* NH3 + SiH(SiH3)3 → Si(NH2)(SiH3)3 + H2 (in water), 1 molar in pure water, molecules treated as undissociated, explicit solvent omitted: PBE0-D3(BJ)/SMD//B3LYP-D4 (remark: checked against only a few measurements) reaction free energy at 25 °C 4.0 kJ/mol